Calculations on Ru3RhCo6 (P3m1, #156) (+1.5% uniaxial strain along [1-100]) with HSE06 yield a spin polarisation near the Fermi level of -14.12 % and a largest spin moment on one atom of 2.249 μB. With r2SCAN, we obtain for Pb3FeNb2O9 (P-3m1, #164) a spin polarisation near the Fermi level of -85.60 % and a largest spin moment on one atom of 3.771 μB. Calculations on MnFe3In4 (P4/mmm) with PBEsol yield a spin polarisation near the Fermi level of -64.65 %, a largest spin moment on one atom of 2.983 μB, an orbital moment of the most magnetic element of 0.023 μB, a shear modulus (Hill average) of 37.49 GPa, a Young's modulus (Hill average) of 100.3 GPa and an elastic constant C11 of 166.6 GPa. With rev-vdW-DF2, we obtain for VPt3Se6Te2 (P3m1) (-1% uniaxial strain along [11-20]) a spin polarisation near the Fermi level of 45.02 %, a largest spin moment on one atom of 1.665 μB, an energy relative to the unstrained cell of 0.535 meV/atom and a uniaxial stress, positive in tension of -0.762 GPa. Calculations on HfCoPdIn (P-43m, #215) with LDA yield a spin polarisation near the Fermi level of -9.88 %, a magnetocrystalline anisotropy (positive for an easy axis) of 0.000 meV/atom, a magnetocrystalline anisotropy per volume (positive for an easy axis) of 0.000 MJ/m³ and an orbital moment of the most magnetic element of 0.054 μB. Calculations on Mn3Co5Ni2 (P3m1, #156) with r2SCAN yield a spin polarisation near the Fermi level of -62.77 %. With r2SCAN, we obtain for Ni4Au2Ag3 (C2/m) (on the lattice of Pd4Au2Ag3) a spin polarisation near the Fermi level of -60.21 % and a largest spin moment on one atom of 0.810 μB. With PBEsol, we obtain for CrMoPt6 (P-6m2) a spin polarisation near the Fermi level of 28.44 %, a shear modulus (Hill average) of 92.71 GPa, a Young's modulus (Hill average) of 250.1 GPa, an elastic constant C11 of 436.7 GPa, an elastic constant C12 of 196.6 GPa and an elastic constant C13 of 199.8 GPa.